formula & symmetry & system & method & remark & result \\
\hline
orthorhombic Rb$_2$LiVS$_4$ (rubidium lithium vanadium sulfide) & Fddd, No. 70 & (010) surface, d$_{slab}$ = 9.8 Å & DFT (PBEsol) & - & E$_{vac}$ − E$_{VBM}$ 5.1 eV \\
monoclinic tungsten diphosphide & - & Cl substitutional on P (8-fold site), dopant: Cl, 8.33% & DFT (r2SCAN) & - & DOS within ~0.4 eV of E$_F$ 0.306 states/eV per atom \\
monoclinic Sc$_2$InN$_3$ (scandium indium nitride) & C2/c, No. 15 & neutral Sc monovacancy (site 1 of 2), supercell of 36 atoms & r²SCANh & doubtful: the moment doesn't fit the electron count, so bands are partly filled on this k-mesh & calculated widest gap in the density of states around E$_F$ 1.959 eV; calculated occupied-unoccupied gap 0.000 eV; total spin magnetic moment of the cell 2.75 μB; largest local magnetic moment (spin contribution) 0.393 μB \\
Ba3SrNb2O9 & P-3m1 & - & WC & - & calculated widest gap in the density of states around E$_F$ 3.040 eV; calculated occupied-unoccupied gap 3.040 eV \\